First-principles data

Compound	Case	Functional	Remark	Result
step c-[C(CH2CH3)(SiI)CHCHCHCH](ad) → c-[C(CH2CH3)(Si)CHCHCHCH](ad) + I(ad) on the Si-terminated (011) facet of IrSi (b < a < c)	-	harmonic transition-state theory on optB88-vdW//rev-vdW-DF2	the same calculation in rev-vdW-DF2 missed its lab check on barriers; the saddle has no imaginary mode on a rigid slab	base-10 logarithm of the forward reaction rate constant in s⁻¹ at 200 °C 10.8; base-10 logarithm of the forward reaction rate constant in s⁻¹ at 300 °C 11.1; base-10 logarithm of the forward reaction rate constant in s⁻¹ at 400 °C 11.3; log10 of the reverse rate coefficient in s⁻¹ per surface site at 300 °C, for unit coverages of the reacting species 11.3
the reaction N2* → 2 N* on Ru(0001) precovered with 11.8 O per nm²	1.02 nm² cell	harmonic transition-state theory on optB88-vdW//rev-vdW-DF2	the same calculation in rev-vdW-DF2 missed its lab check on clean surfaces' barriers	base-10 logarithm of the forward reaction rate constant in s⁻¹ at 200 °C -22.0; base-10 logarithm of the forward reaction rate constant in s⁻¹ at 300 °C -16.2; base-10 logarithm of the forward reaction rate constant in s⁻¹ at 400 °C -12.0; log10 of the reverse rate coefficient in s⁻¹ per surface site at 300 °C, for unit coverages of the reacting species -7.4; log10 of the reactive sticking coefficient at 300 °C, neglecting site blocking by the layer -29.5